First-principles data

- Al1 Br4 Cl6 H1 N3 P3 in P$\bar{1}$: r²SCAN+rVV10 electron DOS mass m$_{de}$ 13 m0, conduction-band effective DOS at 300 K 1.2e+21 cm^-3, ΔE to next CB 0.00 eV, hole DOS mass m$_{dh}$ 16 m0, hole effective density of states (Nv) at 300 K 1.6e+21 cm^-3, VB1–VB2 splitting 0.04 eV
- Cd1 I6 Np1 in P$\bar{3}$1m: r²SCAN+rVV10 electron DOS mass m$_{de}$ 8.4 m0, conduction-band effective DOS at 300 K 6.1e+20 cm^-3, energy difference from the first conduction band to the next with the same spin 0.00 eV, effective mass of a hole (m*$_h$) 3.1 m0, hole DOS mass m$_{dh}$ 4.0 m0, hole effective density of states (Nv) at 300 K 2e+20 cm^-3
- M-DyNbO$_4$: r2SCAN meta-GGA electron DOS mass m$_{de}$ 3.6 m0, conduction-band effective DOS at 300 K 1.7e+20 cm^-3, ΔE to next CB 0.00 eV, effective mass of a hole (m*$_h$) 2.2 m0, hole DOS mass m$_{dh}$ 2.7 m0, hole effective density of states (Nv) at 300 K 1.1e+20 cm^-3
- C$_{10}$H$_{13}$NO in P2$_1$: r²SCAN+rVV10 electron DOS mass m$_{de}$ 6.6 m0, conduction-band effective DOS at 300 K 4.3e+20 cm^-3, ΔE to next CB 0.00 eV, effective mass of a hole (m*$_h$) 13 m0, hole DOS mass m$_{dh}$ 13 m0, hole effective density of states (Nv) at 300 K 1.2e+21 cm^-3
- Cl6 H8 Mo1 N2 in C2/m: r²SCAN+U+rVV10 electron DOS mass m$_{de}$ 2.6 m0, conduction-band effective DOS at 300 K 1e+20 cm^-3, energy difference from the first conduction band to the next with the same spin 1.15 eV, effective mass of a hole (m*$_h$) 12 m0, hole DOS mass m$_{dh}$ 11 m0, hole effective density of states (Nv) at 300 K 9.4e+20 cm^-3
- K2Na2IO6 in C2/m: r2SCAN meta-GGA electron DOS mass m$_{de}$ 8.4 m0, conduction-band effective DOS at 300 K 6.1e+20 cm^-3, energy difference from the first conduction band to the next with the same spin 3.24 eV, opposite-spin CB edge relative to the overall CB minimum 3.23 eV, effective mass of a hole (m*$_h$) 19 m0, hole DOS mass m$_{dh}$ 15 m0
- Tl3Tb2DyTe6 in C2/m: r²SCAN+rVV10 electron DOS mass m$_{de}$ 2.9 m0, conduction-band effective DOS at 300 K 1.2e+20 cm^-3, ΔE to next CB 0.23 eV, effective mass of a hole (m*$_h$) 0.22 m0, hole DOS mass m$_{dh}$ 0.22 m0, hole effective density of states (Nv) at 300 K 2.5e+18 cm^-3
- yavapaiite-type BaMo(PO$_4$)$_2$: r²SCAN+U electron DOS mass m$_{de}$ 11 m0, conduction-band effective DOS at 300 K 8.8e+20 cm^-3, energy difference from the first conduction band to the next with the same spin 1.19 eV, effective mass of a hole (m*$_h$) 8.7 m0, hole DOS mass m$_{dh}$ 6.4 m0, hole effective density of states (Nv) at 300 K 4.1e+20 cm^-3